Computed values

Within ωB97M-V//r2SCAN+rVV10, the reaction O-[C5H13O2Si]* + Hf(OtBu)4 → O-Hf(OtBu)3* + [C5H13O2Si]OtBu (Hf(OtBu)4 = tetrakis(tert-butoxo)hafnium) at a full inhibitor layer of trimethoxy(propyl)silane (bound by Si(nPr)(OMe)3 + H* → SiC5H13O2* + CH4O; 2.8 per nm²), less one molecule per cell, on amorphous SiO2 surface with an OH density of 4.1 nm⁻² (1.45 nm² supercell) (remark: not checked against measurements; an unconfirmed saddle; one patch of a glass that a learned potential made; the slab has a lower form) is found to have a ΔETS (vs. separated reactants) of 0.87 eV.